[r2SCAN+rVV10] La3IrS2 (space group I4/mmm): states at the Fermi level = 0.60 per eV per atom
[r2SCAN meta-GGA] Ir3Zn2Si (space group Cmmm): states at the Fermi level = 0.17 per eV per atom
[r2SCAN meta-GGA] BaLaSn (space group I4/mmm): states at the Fermi level = 0.50 per eV per atom
[r2SCAN meta-GGA] Pt6Zn8Ga (space group R-3): states at the Fermi level = 0.36 per eV per atom
[r2SCAN meta-GGA] La8CoIrPt2 (space group P2/m): states at the Fermi level = 0.70 per eV per atom
[r2SCAN meta-GGA] TaMoC (space group P3m1): states at the Fermi level = 0.34 per eV per atom
[r2SCAN meta-GGA] Zr2CoZn (space group Amm2): states at the Fermi level = 0.89 per eV per atom
[r2SCAN meta-GGA] Au3Zn5 (space group C2/m): states at the Fermi level = 0.14 per eV per atom
[r2SCAN meta-GGA] Zr4AuSnC2 (space group P-6m2): states at the Fermi level = 0.56 per eV per atom
[r2SCAN meta-GGA] Y2Ir5Zn5 (space group Pmmm): states at the Fermi level = 0.54 per eV per atom
[r2SCAN meta-GGA] Ho3Os4Si13 (space group Pm-3n): states at the Fermi level = 0.27 per eV per atom
[r2SCAN meta-GGA] Ba2Mg3Zn (space group R-3m): states at the Fermi level = 1.11 per eV per atom
[r2SCAN meta-GGA] Ta3NbC4 (space group Cmmm): states at the Fermi level = 0.31 per eV per atom
[r2SCAN meta-GGA] Sr5Ir3O12 (space group P-62m): states at the Fermi level = 0.19 per eV per atom
[r2SCAN meta-GGA] W4Mo5Cr (space group P4/mmm): states at the Fermi level = 0.52 per eV per atom
[r2SCAN meta-GGA] Ba5Mg4Zn (space group P4/mmm): states at the Fermi level = 0.76 per eV per atom